DFT results

At the HSE06 ΔSCF on r²SCAN+rVV10 geometries level, a surface Hf atom (bonded to 4 O, and to C and F of the adsorbate; 0.8 Å below the adsorbate-free surface's top heavy atom) beside intact adsorbed hexafluorobutadiene on bare, unpassivated (001) surface of the monoclinic polymorph of HfO2 (coverage 0.95 per nm²) (remark: its lab check passed, but had no case like this; the surface is metastable, as it has a lower form; at best metastable, as a reacted form is lower; a bond of the surface opens; less sure for a transition metal in a compound) shows a Hf 4f7/2 relative binding energy (substrate line set to zero) of -0.12 eV.